First-principles data

LiV2(PO4)3 (P21/c) by r2SCAN+U -> bulk modulus B 76 GPa
Ta3Al (Pm-3n, #223) by r2SCAN -> bulk modulus B 186 GPa
Ba2MgAgAu (P4/nmm, #129) by r2SCAN -> bulk modulus B 25 GPa
NaBa2Cu3O6 (Fmmm) by r2SCAN -> bulk modulus B 81 GPa
FeCo4 (C2/m) by r2SCAN -> bulk modulus B 203 GPa
Y5Pt2In4 (Pbam, #55) by r2SCAN -> bulk modulus B 76 GPa
SrY2Se3 (Immm, #71) by r2SCAN+rVV10 -> bulk modulus B 72 GPa
Sc2Mn3Fe (Cmcm, #63) by r2SCAN -> bulk modulus B 76 GPa
AgAuBi (P4/nmm, #129) by r2SCAN -> bulk modulus B 87 GPa
Sb10Se3 (R-3m, #166) by r2SCAN+rVV10 -> bulk modulus B 39 GPa
Co8Cu (I4/mmm) by r2SCAN -> bulk modulus B 205 GPa
Ba2InSbTe5 (Pnma) by r2SCAN+rVV10 -> bulk modulus B 33 GPa
La6Mg23Se (Fm-3m) by r2SCAN -> bulk modulus B 41 GPa
AuSn5Sb4 (I4/mmm) by r2SCAN+rVV10 -> bulk modulus B 63 GPa
Cs2MgF4 (I4/mmm, #139) by r2SCAN -> bulk modulus B 38 GPa
Rh5AuAl4 (P4/mmm, #123) by r2SCAN -> bulk modulus B 206 GPa